r²SCAN gives CoGa [P2<sub>1</sub>3, No. 198] a magnetic moment of 0.48 Bohr magnetons per atom. HSE predicts that AgCoSc<sub>2</sub> [P4/mmm, No. 123] (at 3 GPa) has a magnetic moment of 0.22 Bohr magnetons per atom. GGA-PBEsol gives DyO<sub>4</sub>W [Cmmm, No. 65] a magnetic moment of 0.67 Bohr magnetons per atom. BLYP+U predicts that GdNaSe<sub>2</sub> [R-3m, No. 166] (-2.4% biaxial strain in the (0001) plane) has a magnetic moment of 1.75 Bohr magnetons per atom. BLYP gives Ru<sub>3</sub>Si [Fm-3m, No. 225] a magnetic moment of 0.40 Bohr magnetons per atom. HSE predicts that Ag2CoSn [P63/mmc] (remark: doubtful: the run may have ended in a false, metastable or unconverged electronic or spin state) has a magnetic moment of 0.47 Bohr magnetons per atom. optB86b-vdW+SOC predicts that Re2FeSn3 [Cmmm] has a magnetic moment of 0.38 Bohr magnetons per atom. GGA-PBEsol gives MgNdPtGe2 [I-4m2] a magnetic moment of 0.67 Bohr magnetons per atom. HSE12 predicts that Zr3V3C5N [P4/mmm] has a magnetic moment of 0.26 Bohr magnetons per atom. SOGGA gives CaO<sub>5</sub>V<sub>2</sub> [Pmmn, No. 59] a magnetic moment of 0.00 Bohr magnetons per atom. r²SCAN gives Ca<sub>2</sub>O<sub>4</sub>V [I4/mmm, No. 139] a magnetic moment of 0.14 Bohr magnetons per atom. LDA+U gives UNI [P4/nmm] a magnetic moment of 0.67 Bohr magnetons per atom. PBEsol+SOC gives Co<sub>2</sub>Ni [P-3m1, No. 164] a magnetic moment of 1.29 Bohr magnetons per atom. PBEsol+SOC gives barium monoferrite (BaFe2S4) [I4/m] a magnetic moment of 0.00 Bohr magnetons per atom. LDA gives CaF<sub>6</sub>Rh [R-3, No. 148] a magnetic moment of 0.12 Bohr magnetons per atom. GGA-PBEsol gives AsGdNi [P6<sub>3</sub>/mmc, No. 194] a magnetic moment of 2.36 Bohr magnetons per atom. LDA (VWN) gives Co<sub>2</sub>ScSn [Fm-3m, No. 225] (+1.5% biaxial strain in the (001) plane) a magnetic moment of 0.26 Bohr magnetons per atom. Experiment gives unstrained Co2ScSn (Fm-3m) a saturation moment per atom of 0.255 μB (at 4.2 or 5 K). PBEsol+SOC predicts that CrMoTi<sub>2</sub> [Fm-3m, No. 225] (remark: not the ground state) has a magnetic moment of 0.63 Bohr magnetons per atom. r²SCAN predicts that CrAu5 [Cmmm] (-2.25% biaxial strain in the (001) plane) has a magnetic moment of 0.00 Bohr magnetons per atom. AM05 predicts that CrO<sub>4</sub>W [Immm, No. 71] has a magnetic moment of 0.00 Bohr magnetons per atom. rVV10 gives Ga<sub>4</sub>Mn [Im-3m, No. 229] (+1% biaxial strain in the (111) plane) a magnetic moment of 0.00 Bohr magnetons per atom. HSE predicts that F<sub>3</sub>InV [Pm-3m, No. 221] (-3% biaxial strain in the (111) plane, other dimensions held) has a magnetic moment of 0.00 Bohr magnetons per atom. WC gives Ag<sub>2</sub>CoCu [P4/mmm, No. 123] a magnetic moment of 0.45 Bohr magnetons per atom. vdW-DF gives stannite Ag<sub>2</sub>CoS<sub>4</sub>Sn a magnetic moment of 0.00 Bohr magnetons per atom.